DFT results

Crystal  Symmetry  System  Functional  Remark  Result
gallium nitride  -  nearest-neighbor Cd_{Ga}–Fe_{Ga} pair, q = 0, S = 2, approximate C1 symmetry  DD-PBE0 on HSE06 geometries  -  total spin-up minus spin-down population of the Cd atoms -0.01 electrons; total spin-up minus spin-down population of the Fe atoms 3.66 electrons; total spin-up minus spin-down population of the Ga atoms 0.13 electrons; total spin-up minus spin-down population of the N atoms 0.22 electrons
zinc-blende GaP  F-43m  Cd on Ga's site next to O on P's site, charge -1, spin 1/2, about C3v symmetry  DD-PBE0 on HSE06 geometries  this charge is never the stable one; probably depends on the cell's size  total spin-up minus spin-down population of the Cd atoms 0.05 electrons; total spin-up minus spin-down population of the Ga atoms 0.50 electrons; total spin-up minus spin-down population of the O atoms 0.09 electrons; total spin-up minus spin-down population of the P atoms 0.36 electrons
germanium  -  Cd_{Ge} center, experimental lattice parameters, q = -1, S = 1/2, approximately Cs symmetry  r2SCAN on HSE06 geometries  probably depends on the cell's size; sensitive to the k-mesh  total spin-up minus spin-down population of the Cd atoms 0.07 electrons; total spin-up minus spin-down population of the Ge atoms 0.93 electrons